We ran ωB97M-V//r²SCAN+rVV10 on the reaction Pb(CH3)* + F* + CH4(g) → Pb(CH3)2* + HF(g) at a top Pb atom (originally bonded to 7 F) on β-PbF2(111) (1.35 nm² cell) (remark: not checked against measurements; may include a rearrangement of the surface) and found that its reaction energy of the ligand's uptake is 2.60 eV. We ran PBEsol on r²SCAN+rVV10 geometries on perovskite BaZrO3 with 1 Si for Zr in 8 formula units (stress-free, space group Cm, pseudocubic axes a ≤ b ≤ c) (remark: not checked against measurements; its symmetry isn't settled) and found that its mean Born effective charge of Ba along a is 2.76 e, its mean Born effective charge of Ba along b is 2.76 e, its mean Born effective charge of Ba along c is 2.76 e, its mean Born effective charge of Zr along a is 6.02 e, its mean Born effective charge of Zr along b is 6.02 e and its mean Born effective charge of Zr along c is 6.02 e. When the reaction MoCl5* → MoCl4* + Cl* on Mo(321) precovered with 5.4 Al per nm² (1.11 nm² cell) is calculated with harmonic transition-state theory on RPBE//rev-vdW-DF2 (remark: may be too fast, as any rise to the separated fragments isn't counted), the log10 of the reaction probability per collision from the gas (300 °C) is 0.0. When a Cl atom (bonded to In of the surface) of reacted SiH2Cl2 (split into ClH2Si (on P) and Cl (on In)) on pristine InP (110) facet (surface coverage 0.68 nm⁻²) is calculated with r²SCAN on r²SCAN+rVV10 geometries (remark: other products may be lower), the Bader charge of Cl (ground state) is -0.63 e, the Bader charge of Cl (with the core hole, counting its charge) is 0.06 e and the adsorbate's gain of Bader electrons with the core hole (which overstates the charge transfer) is 0.27. We ran HSE on interstitial H near the interface of HfO2 on GaAs(110) (5.4 Å into the amorphous HfO2 from interface 1, the upper (110) face of GaAs against HfO2, bonded to 1 O at charge +1, bonded to 2 Hf at charge -1, Fermi level at the VBM of GaAs, against H2 molecules) (remark: one site in one model; not checked against measurements) and found that its formation energy (charge +1) is 0.45 eV and its formation energy (charge -1) is 0.72 eV. We ran HSE06 ΔSCF on r²SCAN+rVV10 geometries on a surface Hf atom (bonded to 6 O, and to O of the adsorbate; 1.1 Å below the adsorbate-free surface's top heavy atom) beside intact adsorbed MeOH on OH-terminated m-HfO₂(001) (7.6 bridging OH nm⁻²) (surface coverage 0.95 nm⁻²) (remark: its lab check passed, but had no case like this; its calibration, in a metal, may not carry over; less sure for a transition metal in a compound) and found that its core-level Hf 4f7/2 binding energy (from the vacuum level of the adsorbate-free surface, calibrated to one measured line) is 21.45 eV. When Be on Al's site next to Hf on Al's site in wurtzite AlN (space group P63mc) (charge -1, spin 1/2, about C1 symmetry, nucleus: Al with 4 N at 1.87 to 1.92 Å, 2.97 Å from the atom with the most spin) is calculated with HSE (remark: the isotropic part lacks core polarization), the isotropic ²⁷Al hyperfine coupling a is 3.50 MHz and the axial ²⁷Al hyperfine coupling b (A∥ = a + 2b) is 6.01 MHz. When gaseous TiCpF2 (name: (cyclopentadienyl)difluorotitanium) is calculated with CCSD(T)//ωB97X-D3(BJ) (remark: not checked against measurements), the vertical ionization energy is 7.81 eV, the adiabatic ionization energy is 7.70 eV and the vertical electron affinity is 0.31 eV. We ran HSE on polar orthorhombic (Pca21) Hf0.5Zr0.5O2 with La on 12.5% of the cation sites and Mo on 6.25% of the cation sites (stress-free, one quasi-random Hf13Zr13La4Mo2O64 cell) (remark: not checked against measurements; the polar phase is strongly distorted) and found that its mean optical permittivity is 4.55. We ran rev-vdW-DF2 on r²SCAN+rVV10 geometries on the reaction Ge-Se + NH3 → Ge-NH2 + H-Se of one molecule with one Ge-Se bond in amorphous GeSe (at one 2.5 Å bond picked for a low transition state, with the attacked Ge bonded to 2 Se, and the leaving Se to 2 Ge at an angle of 93° to the bond) (remark: barely checked against measurements; a learned potential made the glass; probably about 0.2 eV too low, to judge by coupled cluster on molecules; the attacked bond doesn't fully break) and found that its transition-state energy (relative to the free gas and the empty glass) is 1.42 eV and its activation barrier (from the molecule's lowest state beside the bond) is 1.73 eV. We ran r²SCAN+rVV10 on r²SCAN geometries on the recoil ejection of AsH from the surface of OH/H-terminated GaAs(110) surface, with one OH atop every topmost Ga and one H atop every topmost As (center-of-mass impulse on AsH along the outward normal, with its As atom 2.08 Å below the highest atom and 3 As-Ga bonds to the substrate, cell area 1.35 nm², T = 0 K) (remark: not checked against measurements) and found that its frozen-atom removal energy (to take neutral AsH far away with every atom frozen) is 5.56 eV. When the silyl-transfer reaction ZnCl₂ + Si₂Cl₆ → Zn(SiCl₃)Cl + SiCl₄ in the gas phase is calculated with PBE0-D3(BJ)//ωB97X-D3(BJ) (remark: not checked against measurements), the reaction enthalpy at 298 K is 1.8 kJ/mol. When the band of the bend of OH bonded to Ge (the higher in wavenumber of 2 such; one mode per cell) at the reacting site after the step Ge-O-H* + Hf(NMe2)4 → Ge-O-Hf(NMe2)3* + HNMe2 (earlier: GeCl4 binds at O-H and loses Cl as HCl, then H2O replaces the grafted group's Cl with OH, releasing HCl (three times)) on α-cristobalite SiO2(101) with 4.9 single silanols per nm² (1.6 nm² cell) is calculated with GGA-PBEsol (remark: not checked against measurements; the product may have lower forms), the infrared intensity (per cell, field normal to the surface) is 6.7 km/mol. We ran r²SCAN on r²SCAN+rVV10 geometries on a Si atom (in C5H16NSi2; bonded to N and 2 C, and to Co of the surface) of reacted SiMe3(NHSiMe3) (split into C5H16NSi2 (on Co) and CH3 (on Co)) on bare (0001)-oriented cobalt surface (surface coverage 0.68 nm⁻²) (remark: other products may be lower) and found that its Bader charge of Si (ground state) is 2.18 e, its Bader charge of Si (with the core hole, counting its charge) is 1.41 e and its adsorbate's gain of Bader electrons with the core hole (which overstates the charge transfer) is 0.98. We ran LAK on r²SCAN geometries on a Ga atom (bonded to 4 O; 3.31 Å from the defect) at an O vacancy holding one H (charge -1; as H on metal; the missing O was bonded to 2 In, 1 Ga and 1 Zn; nearest metals Ga at 1.9 Å, Zn at 2.1 Å, In at 2.2 Å, In at 2.4 Å and In at 3.6 Å) in amorphous mixed oxide of indium, gallium and zinc in the atomic proportions 3:2:1 (remark: such values missed their lab check; a learned potential made the glass; it may ionize in a larger cell; metals trap two of the electrons, and in HSE06 such forms are almost never as stable as charge +1) and found that its quadrupole coupling C_Q of ⁷¹Ga is 16.1 MHz. When the pre-abstraction complex for TaF₅ + GeH₃ → TaF₄ + GeH₃F (gas phase) (2S+1 = 2) is calculated with PW6B95-D3(BJ)//ωB97X-D3(BJ) (remark: not checked against measurements; strong spin-orbit coupling is left out), the enthalpy at 298 K relative to the separated reactants is -22.5 kJ/mol.